DFT results

* tetragonal yttrium oxyfluoride (P4/nmm, no. 129): r2SCAN mass-specific heat capacity at 300 K 0.513 kJ/(kg K)
* sodium hexanitrorhodate(III) (R3̄m, no. 166), electrons: r²SCAN + spin-orbit coupling (remark: The electrons are so heavy that they may hop rather than move in bands, which the calculation assumes) thermopower at 600 K for a doping level of 1e+18 cm⁻³ -817 μV/K, thermopower at 600 K for a doping level of 1e+19 cm⁻³ -618 μV/K, thermopower at 600 K for a doping level of 1e+20 cm⁻³ -419 μV/K, thermopower at 600 K for a doping level of 1e+21 cm⁻³ -217 μV/K